Calculated properties

r2SCAN run on ordered Sn0.25Ge0.375Si0.375 [No. 1], substitutional Ga on the Si site (GaSi) (site 4 of 6), 1 in 12 (remark: doubtful: it includes the strain energy of another functional's geometry) finished: substitution energy E_sub = -0.1 eV
PBE run on Al1 Pd2 Pt2 Zn3 [No. 42] finished: computed Eg = 0.0 eV